DFT results

Formula & Space group & Functional & Net magnetic moment [μB per atom] \\
\hline
Hf3 S6 Sr1 & C2/m & DFT-PBEsol & 0.00 \\